Computed values

When Hf2GaSb3 (hafnium gallium antimonide) (P-4m2, no. 115) (relaxed using the r2SCAN functional) is calculated with HSE06 hybrid DFT, the ballistic conductance per area (across the (001) plane) is 0.165 ×10¹⁵ S/m², the ballistic conductance per area (across the (100) plane) is 0.456 ×10¹⁵ S/m², the ballistic conductance per area (across the (110) plane) is 0.404 ×10¹⁵ S/m², the ballistic conductance per area (across the (101) plane) is 0.420 ×10¹⁵ S/m² and the ballistic conductance per area (across the (111) plane) is 0.391 ×10¹⁵ S/m².
When the reaction InCl(AsH3)(g) → InCl(g) + AsH3(g) is calculated with CCSD(T)//ωB97X-D3(BJ) (remark: not checked against measurements), the bond dissociation energy at 0 K is 0.12 eV.
When the V_Al–N complex in Al-Sc compound Al3Sc (Pm-3m, no. 221) (relative to the vacancy-free host, N adjacent to 3 Al and 2 Sc, NH3 as N source and H2 as by-product, pure Al as reservoir for the removed Al) is calculated with PBEsol on rescaled r2SCAN geometries (remark: not checked against measurements), the solution energy (without zero-point energy) is 1.48 eV and the solution energy (with zero-point energy from r2SCAN) is 1.07 eV.
When the reaction Rh(C2H4)2(acac)* + O* → Rh(CH3C(O)CHC(CH2)O)(C2H4)2* + OH* on Rh(211) (acac: acetylacetonate) is calculated with rev-vdW-DF2, the C-H distance in the transition state (breaking bond) is 1.41 Å, the H-O distance in the transition state (forming bond) is 1.26 Å, the magnitude of the transition state's imaginary frequency (rigid slab) is 1580 cm-1, the net Bader charge on the adsorbate in the transition state is -0.93 e and the zero-point correction to the forward barrier is -0.14 eV.
We ran r2SCAN on r2SCAN+rVV10 geometries on a free-standing (010) slab of monoclinic (P21/c) Hf0.5Zr0.5O2 with 3 cation layers (Hf planes alternating with Zr planes, no capping or adsorbates) (remark: not checked against measurements; it may have no barrier to the lower form; only metastable) and found that its surface energy (mean of both faces) is 2.1 J/m2, its energy relative to the bulk monoclinic (P21/c) phase is 1183.7 meV per cation and its magnitude of the difference between its faces' vacuum levels is 0.37 eV.
We ran PBE0-D3(BJ) on the gas-phase reaction Rh(MeCp)(chd) → Rh(cyclo[CH2CHCHCHCHCH]) + MeCpH (MeCpH: 1-methylcyclopentadiene, chd: 1,3-cyclohexadiene) and found that its magnitude of the transition state's imaginary frequency is 1507 cm-1, its C-H distance in the transition state (breaking bond) is 1.376 Å, its Rh-C distance in the transition state (breaking bond) is 2.825 Å and its C-H distance in the transition state (forming bond) is 1.40 Å.
We ran ωB97M-V//ωB97X-D3(BJ) on the gas-phase dissociative electron attachment e⁻ + GaH2(NH2) → GaH(NH2) + H⁻ (remark: not checked against measurements) and found that its thermochemical threshold energy at 0 K is 2.71 eV.
We ran RPBE on r2SCAN geometries on vanadium on an aluminum site at an antiphase domain boundary lying on (112) in Ru-Al compound RuAl (Pm-3m, no. 221) (R = 1/2[11-1], after in-plane sliding away from the ideal structure) (remark: not checked against measurements) and found that its segregation energy (on the site nearest the fault plane, negative if bound) is 0.034 eV.
We ran harmonic transition-state theory on rev-vdW-DF2 on Al(N(CH3)2)2 → Al(N(CH3)2) + N(CH3)2 (all species adsorbed, CoAl(110), Al/Co termination) (remark: this method missed its lab check on barriers) and found that its log10 of the forward rate constant in s⁻¹ (200 °C) is 7.5, its log10 of the forward rate constant in s⁻¹ (300 °C) is 8.6, its log10 of the forward rate constant in s⁻¹ (400 °C) is 9.3 and its log10 of the backward rate constant in s⁻¹ (300 °C, per site at unit coverages) is 8.2.
When the gas-phase dissociation GeH3(NEtMe) → GeH2(NEtMe) + H is calculated with B2GP-PLYP-D3(BJ)//ωB97X-D3(BJ) (remark: not checked against measurements), the bond dissociation energy at 0 K is 3.28 eV.
We ran PBE0-D3(BJ)//ωB97X-D3(BJ) on the gas-phase dissociative electron attachment e⁻ + Mo(NtBu)2F2 → Mo(NtBu)2F + F⁻ (remark: not checked against measurements) and found that its thermochemical threshold energy at 0 K is 2.14 eV.
When Sb-doped polar orthorhombic Hf0.5Zr0.5O2 (Pca2₁) with Sb on 6.25% of cation sites and charge-compensating vacancies on 1.56% of O sites (zero pressure, single Hf15Zr15Sb2O63 SQS realization, uniform (no nucleation or domain walls) switching through the tetragonal phase) is calculated with r2SCAN meta-GGA (remark: not checked against measurements; the tetragonal structure is distorted), the switching barrier is 54.7 meV per formula unit, the energy of the reversed state relative to the start, with the dopants left in place is 34.6 meV per formula unit and the spontaneous polarization (half the charge switched along c) is 43.8 μC/cm².